At the TPSS level, Zn2Au2Sr [P4/nmm, no. 129] shows a mean density of states in a window of roughly ±0.2 eV centred on EF of 0.452 states/eV per atom.